Simulation summary

Task: estimate the HSE06 result for P(O) in sapphire (aluminum oxide) (charge 0, spin 1/2, about C2 symmetry, nucleus: Al with 5 O at 1.78 to 2.12 Å and 1 P at 2.12 Å, 2.12 Å from the atom with the most spin, mean of 2 alike).
Answer: ²⁷Al nuclear quadrupole coupling constant (NQCC) -17.9 MHz, asymmetry parameter η 0.28, spin-up minus spin-down electron count in the atom's Voronoi cell 0.004 electrons, site-projected net spin of s character (PAW sphere) -0.002 electrons, local p-channel spin population (PAW-sphere projection) -0.003 electrons and atomic d spin population ρ_d (PAW sphere) 0.001 electrons

Task: estimate the r2SCAN+rVV10 result for the etch step (*F)3(*O)2(*OH)ZrF → the surface without it + ZrF4(g) (ZrF4 leaving; once the site has reacted with 4 HF) on bare monoclinic ZrO2(-111) (1.33 nm² cell) (remark: not checked against measurements).
Answer: overall reaction energy to the desorbed products 4.13 eV

Task: estimate the rev-vdW-DF2//r2SCAN+rVV10 result for SiMe3F adsorbed on Si(111), with one H on each top Si atom (coverage 0.87 per nm², intact) (remark: not checked against measurements).
Answer: adsorption energy (negative if bound) -0.27 eV

Q: What does r2SCAN give for an (100)-oriented 180° domain boundary in polar orthorhombic HfO2, space group Pca2_1 (with the tetragonal pattern reversed and the polar layers in register, at -2% biaxial strain across the polar axis) (remark: not checked against measurements)?
A: The DW energy is 197.8 mJ/m², the barrier for the whole wall to move one step with oxygen crossing the cation plane is 42.0 mJ/m² and the ΔP across the domain wall (oxygen crossing the cation plane) is 135.4 μC/cm².

Task: estimate the ωB97X-D3(BJ) result for the reactant complex of the gas-phase abstraction Ir(EtCp)(chd) + H → Ir(cyclo[C(CHCH3)CHCHCHCH])(chd) + H2 (doublet; chd: 1,3-cyclohexadiene).
Answer: entropy relative to the separated reactants at 298 K and 1 bar -69.4 J/(mol K), Hirshfeld group charge Q of the atoms originating from the first reactant -0.02 e and sum of atomic spin populations over the first reactant 0.05

Q: What does harmonic transition-state theory on rev-vdW-DF2 give for CH3C(O)CHC(O)CH3(a) + O(a) → CH3C(O)CHC(CH2)O(a) + OH(a) on the Ru(0001) slab (acac: acetylacetonate) (remark: this method missed its lab check on barriers)?
A: The log10 of the forward rate constant in site⁻¹ s⁻¹ at 200 °C and unit coverages is 1.2, the log10 of the forward rate constant in site⁻¹ s⁻¹ at 300 °C and unit coverages is 3.3, the log10 of the forward rate constant in site⁻¹ s⁻¹ at 400 °C and unit coverages is 4.8 and the lg(k_rev/s⁻¹) at 300 °C, site-normalised, unit coverages is 4.2.

Q: What does r2SCAN+rVV10 give for one Ar atom in Al3O3N glass (at one cell's bottleneck, in a ring of 6 Al, 2 N and 4 O atoms, centred 0.66 Å from the nearest atom of the undisturbed glass, closest contact Ar to Al 2.27 Å, at the transition state) (remark: a learned potential made the glass; bonds of the glass change)?
A: The highest harmonic frequency from the guest-only partial Hessian is 380 cm⁻¹ and the 2nd highest harmonic eigenfrequency of the guest with the glass immobilised is 220 cm⁻¹.

Task: estimate the ωB97M-V//PBE0-D3(BJ) result for the gas-phase reaction Fe(CO)5 → Fe(CO)4 + CO (remark: this method missed its lab check; unsure, as CCSD(T) disagrees; a ground state's spin is unsure).
Answer: bond strength as the dissociation enthalpy at T = 298 K 134.1 kJ mol⁻¹, reaction Gibbs free energy at 298 K and 1 bar 79 kJ mol⁻¹, reaction Gibbs free energy at 500 K and 1 bar 40 kJ mol⁻¹ and reaction Gibbs free energy at 700 K and 1 bar 3 kJ mol⁻¹

Task: estimate the r2SCAN result for Ru(Ta) in Ta (tantalum metal) [#136] (the lowest of the inequivalent sites) (remark: not checked against measurements).
Answer: dissolution energy of Ru, referenced to bulk Ru -1.08 eV

Q: What does scalar-relativistic LDA give for an isolated neutral Ti–Ta atom pair (lowest electronic state found, classical scattering by the repulsive part of the potential, by centre-of-mass energy) (remark: not checked against measurements)?
A: The MTCS at 100 eV is 3.89 Å², the MTCS at 300 eV is 2.55 Å², the MTCS at 1000 eV is 1.46 Å² and the MTCS at 3000 eV is 0.784 Å².

Task: estimate the r2SCAN result for polar o-ZrO2 (Pca21) with 12.5% La on the cation sublattice, 3.12% compensating vacancies on the O sublattice and sequential dopant filling of neighboring cation planes normal to the a axis (stress-free, Zr28La4O62 cell, uniform polarization reversal with oxygen crossing the cation planes, through Pbcm) (remark: the same calculation in r2SCAN+rVV10 missed its lab check; a more distorted form of the stress-free polar phase is lower; includes an atom's hop to another site; real films switch at far lower fields).
Answer: intrinsic E_c from the steepest slope of the path (forward) 18.0 MV/cm and backward intrinsic coercive field (maximum-slope estimate from the switching path) 13.8 MV/cm

Q: What does HSE06 (relaxed in HSE06) give for the +2 charge state of the peroxide created when holes self-trap in amorphous 1:1:2 In-Ga-Zn oxide (on atoms within a few Å of an O site at the top of the valence band, originally bonded to Zn at 1.82 Å, Zn at 1.91 Å, In at 2.14 Å, Fermi level at the conduction band minimum, against the perfect film) (remark: a learned potential made the glass; not checked against measurements, and a related check on crystals missed; one site in one model)?
A: The E^f (q = +2) is 3.63 eV.

Q: What does HSE06 on r2SCAN geometries give for an O atom (bonded to 2 Ga and 1 Zn; 3.71 Å from the defect) at interstitial H (charge +1; as a hydroxyl; nearest metals Zn at 2.4 Å, In at 2.4 Å, Zn at 2.6 Å, Ga at 2.7 Å and Zn at 2.9 Å) in amorphous In-Ga-Zn oxide (In:Ga:Zn = 2:2:1) (remark: such values missed their lab check; a learned potential made the glass)?
A: The electric quadrupole coupling constant C_Q of the O-17 nucleus is 5.93 MHz.

Q: What does scalar-relativistic MP2 give for an isolated neutral V–Se atom pair (lowest electronic state found, relative to the separate atoms) (remark: not checked against measurements; less sure, as one determinant describes the pair poorly)?
A: The interaction potential at an internuclear distance of 1.2 Å is 43.52 eV.

Task: estimate the harmonic transition-state theory on optB88-vdW//rev-vdW-DF2 result for the rearrangement of Ti(NH3)Br3* into Ti(HBr)(NH2)Br2* on the N/Ti termination of TiN(100) (remark: the same calculation in rev-vdW-DF2 missed its lab check on barriers; further bonds break past the saddle).
Answer: log10 k_fwd (s⁻¹) at 200 °C -5.1, log10 k_fwd (s⁻¹) at 300 °C -1.9, log10 k_fwd (s⁻¹) at 400 °C 0.3 and log10 k_r (s⁻¹) for the reverse reaction at 300 °C 7.9

Task: estimate the rev-vdW-DF2 result for a 3-layer stack of WSi2N4 in AbBcBbA BcCaCcB CbBaBbC stacking (sites lettered from the bottom, anions in capitals) (remark: not checked against measurements).
Answer: interlayer distance between the facing atomic planes of layers 1 and 2 from the bottom 2.997 Å and interlayer distance between the facing atomic planes of layers 2 and 3 from the bottom 2.892 Å

Q: What does PW6B95-D3(BJ)//ωB97X-D3(BJ) (ωB97X-V for some structures) give for the gas-phase oxidative addition Ru(cymene) + H2O → RuH(cymene)(OH) (cymene: p-cymene) (remark: the same calculation in ωB97M-V missed its lab check on activation energies)?
A: The enthalpic barrier at 298 K from infinitely separated reactants along the singlet reaction path is 21.3 kJ mol⁻¹.

Task: estimate the LAK on r2SCAN geometries result for an In atom (bonded to 6 O; 3.83 Å from the defect) at interstitial H (charge -1; as H on metal; nearest metals In at 1.9 Å, In at 2.0 Å, Zn at 3.1 Å, Zn at 3.3 Å and Zn at 3.5 Å) in amorphous phase of In-Ga-Zn-O with 2:1:2 cation stoichiometry (remark: such values missed their lab check, which had only other elements; a learned potential made the glass; usually not the lowest form at this charge; includes a lasting rearrangement of the glass).
Answer: quadrupole coupling constant C_Q of ¹¹⁵In 308 MHz

Q: What does rev-vdW-DF2 give for the elementary step AlClI* + * → AlCl* + I* on Al3Ta(110) with Al termination (remark: this method missed its lab check)?
A: The reaction barrier measured from the adsorbed reactant is 0.57 eV.

Q: What does CCSD(T)//PBE0-D3(BJ) give for the gas-phase reaction B(nPr)Cl2 → BHCl2 + propene (remark: the same calculation in ωB97M-V missed its lab check)?
A: The single-step enthalpy barrier at 298 K is 162.3 kJ mol⁻¹.

Q: What does PBEsol at r2SCAN's lattice give for the (O(i)–Ti(Si)) defect complex in 4H-silicon carbide [#186] (4H polytype, charge 0, Cs symmetry, local vibrational mode: the highest of 2, an asymmetric C-O-Si stretch) (remark: the structure may be metastable in r2SCAN)?
A: The vibrational frequency in the harmonic approximation is 1218 cm⁻¹.

Task: estimate the r2SCAN+rVV10 result for the reaction Cl* + H* → HCl(g) (recombinative desorption) at neighbouring atoms of two dimers in one row (Si-Cl and Si-H) on otherwise clean Si(001)-2x1, the first atom's dimer partner being one Sb atom (2.36 nm² cell) (remark: this method missed its lab check on barriers; the saddle may be that of another motion).
Answer: forward reaction barrier, E_a,fwd 2.75 eV, reverse barrier from an intermediate 0.16 eV and overall kinetic barrier for reaction and desorption (largest cumulative climb between any state and a later one) 3.00 eV

Task: estimate the r2SCAN result for an O atom (bonded to 3 In and 1 Zn; to 2 In and 1 Zn without the defect; 3.91 Å from the defect) at an O vacancy (charge 0; the missing O was bonded to 3 In and 1 Ga; nearest metals In at 1.5 Å, Ga at 1.8 Å, In at 2.6 Å, In at 2.7 Å and Ga at 3.2 Å) in low-density amorphous InGaZnO4 (5.53 g/cm³) (remark: such values missed their lab check; a learned potential made the glass; includes a lasting rearrangement of the glass).
Answer: electric quadrupole coupling constant C_Q of the O-17 nucleus -2.56 MHz and electric field gradient asymmetry parameter 0.67

Task: estimate the transition-state theory on ωB97M(2)//PBE0-D3(BJ) with Lindemann falloff result for the gas-phase reaction SiH3OCH(CH3)2 → SiHOCH(CH3)2 + H2 (remark: the same calculation in ωB97M-V missed its lab check on main-group rates).
Answer: common logarithm of the gas-phase rate coefficient in s⁻¹ at 300 °C, N2 pressure 100 Pa -11.9

Task: estimate the HSE06 result for a Si dangling bond (backed by three O) with added Cl near the interface of SiO2 on Si(110) (4.3 Å into the amorphous SiO2 from interface 2) (remark: one site in one model; the site was built around H, so may be tight; a lower structure may be missing; not checked against measurements).
Answer: Cl binding energy at fixed charge state q = 0 (free-atom reference, positive = bound) 4.67 eV, Cl detachment energy to a free atom (electron chemical potential at the Si valence band top, positive if bound) 3.82 eV, Cl binding energy with respect to the isolated atom, Fermi energy at the centre of the Si band gap (positive if binding is favourable) 4.39 eV and energy required to remove Cl as a free atom with E_F at the bottom of the Si conduction band 4.67 eV

Q: What does RPBE on rescaled r2SCAN geometries give for a substrate-free layer, 1.78 nm thick, parallel to the (111) plane of Ir (iridium) [#225] (8 atomic layers, with 7.8 N atoms/nm² adsorbed in an ordered layer on the top face, 300 K, current along [10-1]) (remark: not checked against measurements)?
A: The ballistic conductance per unit width is 33.4 G₀/nm, the ballistic conductance per unit area is 1.44 ×10¹⁵ S/m², the ballistic conductance per area normalized to the bulk value is 0.723, the conductivity relative to bulk at the same constant relaxation time is 0.507 and the ballistic conductance ratio G/G_clean (same crystallographic direction) is 0.852.

Q: What does transition-state theory on ωB97M(2)//PBE0-D3(BJ) give for the gas-phase reaction MoCpMe(CO)3 + H2 → MoCpH(CO)3 + CH4 (remark: not checked against measurements; oxidative addition wasn't searched)?
A: The log10 of the rate per molecule in s⁻¹ at a co-reactant partial pressure of 100 Pa and 200 °C is -18.0, the log10 of the rate per molecule in s⁻¹ at a co-reactant partial pressure of 100 Pa and 300 °C is -14.0 and the log10 of the rate per molecule in s⁻¹ at a co-reactant partial pressure of 100 Pa and 400 °C is -11.2.

Task: estimate the r2SCAN-D4//ωB97X-D3(BJ) (ωB97X-V for some structures) result for the formation of NiH(NH2)Cl2 from NiCl2 and NH3 by gas-phase oxidative addition (remark: the same calculation in ωB97M-V missed its lab check on transition metals' reaction enthalpies; spin-contaminated; a species has a lower, rearranged form).
Answer: Δ_rH(298 K) 123.5 kJ mol⁻¹

Task: estimate the transition-state theory on HSE06-D3(BJ)//r2SCAN+rVV10 result for the reaction C3H8(g) → CH(CH3)2* + H* (dissociative adsorption; CH(CH3)2 goes to the Ga atom and H to the N atom) at two bonded surface atoms (bare Ga and bare N) on GaN(10-10) surface without adsorbates (1.32 nm² cell) (remark: r2SCAN+rVV10 missed its lab check on barriers).
Answer: log10(rate/s⁻¹) per free site from the gas at 1 Torr, 700 °C -1.0, log10(rate/s⁻¹) per free site from the gas at 1 Torr, 900 °C -0.4, log10(rate/s⁻¹) per free site from the gas at 1 Torr, 1100 °C 0.1, log10(k/s⁻¹) from the adsorbed state at 700 °C 7.2, log10(k/s⁻¹) from the adsorbed state at 900 °C 8.2 and log10(k/s⁻¹) from the adsorbed state at 1100 °C 8.9

Q: What does RPBE//rev-vdW-DF2 give for AlH2I on Al/Sc-terminated Al3Sc(111) (remark: the same calculation in rev-vdW-DF2 missed its lab check; some starts fell apart, so it may be short-lived)?
A: The adsorption energy E_ads (negative = bound) is -1.18 eV and the ΔE_f (vs. Al(s), HI(g), H2(g)) is -1.30 eV.

Task: estimate the r2SCAN-D4//ωB97X-D3(BJ) result for the gas-phase dissociative ionization e⁻ + BCl2(SMe) → BCl2⁺ + SMe + 2 e⁻ (remark: not checked against measurements).
Answer: thermochemical threshold at 0 K 11.70 eV

Task: estimate the r2SCAN result for slip by 1/3[1-100] on (0001) in Hf [P63/mmc] (under 2% tensile biaxial strain in the plane).
Answer: magnitude of the slip vector 1.884 Å